Simulation summary

formula	space group	case	method	remark	result
CaCuH3	Pm-3m	-	r2SCAN	-	volume 9.3 Å³/atom
Ca2ZnBi2	Pmma	-	r2SCAN	-	magnetic moment 0.00 μB/atom
Hf2VN3	P-3m1	-	r2SCAN	-	magnetic moment 0.00 μB/atom
LiMnTiBr6	C2	-	r²SCAN+U+rVV10	the magnetic order is undecided	largest atomic moment 4.55 μB; magnetisation 0.30 T; lead of parallel spins over the best other order 0.0 meV per magnetic atom
SrPt4B4	I4/m	-	r2SCAN	-	density 12.16 g/cm³; states at Fermi level 0.204 per eV per atom
BaLa2TiS5	I4/mcm	-	PBE	-	formation energy -1.95 eV/atom
CsSbF6	P-31c	-	r2SCAN	-	magnetic moment 0.00 μB/atom
GdCu4Ag	F-43m	-	r2SCAN	-	density 9.58 g/cm³; energy above competing phases -32 meV/atom; cohesive energy 3.94 eV/atom; states at Fermi level 0.46 per eV per atom
Th3PaSb5	P6_3/mcm	-	r²SCAN+rVV10	-	largest atomic moment 0.78 μB; magnetisation 0.05 T; size of the spin polarisation at Fermi level 23 %; lead of parallel spins over the best other order 5 meV per magnetic atom
NaCu5Se3	P4/nmm	-	HSE06	-	volume 17.4 Å³/atom
Ba2HfZrTe6	Pmc2_1	-	r²SCAN+rVV10	-	volume 33.4 Å³/atom
AgMnCl3	C2/m	-	r²SCAN+U+rVV10	-	theoretical band gap 2.98 eV
Li2MnI4	Cmmm	-	r²SCAN+rVV10	-	formation energy -1.13 eV/atom
Ba4Zn2Ta2O11	I4/mmm	-	r2SCAN	-	formation energy -2.90 eV/atom
Pd2CuSn	P4/mmm	-	r2SCAN	-	formation energy -0.35 eV/atom
half-Heusler LiMgSb	-	-	HSEsol	-	theoretical least direct gap 2.51 eV; density 3.56 g/cm³; energy above competing phases -81 meV/atom
Sr(N3)2	C2/c	-	r2SCAN	-	volume 15.0 Å³/atom
K2MgMo2O8·2H2O	P-1	-	G0W0 from r²SCAN	-	theoretical excess of the least direct gap over the band gap by G0W0, before the exciton 0.05 eV
Sr2CoO2Cl2	I4/mmm	-	r2SCAN	-	density 4.50 g/cm³; energy above competing phases 0 meV/atom; cohesive energy 4.82 eV/atom
Y2CBr2	R-3m	-	r²SCAN+rVV10	-	formation energy -1.56 eV/atom
BiTeF	P3m1	-	HSE06	-	theoretical least direct gap 1.66 eV; theoretical band gap with spin-orbit coupling 0.59 eV
Y2Hf5O13	P1	-	PBE	-	volume 12.2 Å³/atom
LuHfO2N	P3m1	-	HSE06	-	theoretical least direct gap 4.06 eV; density 10.75 g/cm³
Cu2BI5	C2	-	HSE06+D3	-	formation energy -0.12 eV/atom
Li5CoCl8	Immm	element: Co	PBEsol+U+V	-	mean U by linear response 5.47 eV; mean V to the ligands by linear response -0.01 eV; d share of the valence-band top by PBEsol+U+V 1 %
Hf2Ga3	Fdd2	-	PBE	-	bulk modulus 116 GPa
Be2CdAs2	P-3m1	-	HSE06	-	theoretical band gap 0.00 eV
CsAgZnS2	Cmme	-	r²SCAN+rVV10	-	density 4.79 g/cm³; energy above competing phases -10 meV/atom; cohesive energy 3.29 eV/atom
CsTaO3	C2/m	-	r2SCAN	-	formation energy -2.84 eV/atom
CsGaF3	Fm-3m	-	HSE06	-	theoretical band gap 5.48 eV
Tl2CdSiSe4	I-42m	-	HSEsol	-	theoretical least direct gap 1.14 eV; density 6.85 g/cm³; energy above competing phases 2 meV/atom
K2Zr(BO3)2	R-3m	-	HSE06	-	theoretical least direct gap 5.34 eV; density 3.32 g/cm³; energy above competing phases -23 meV/atom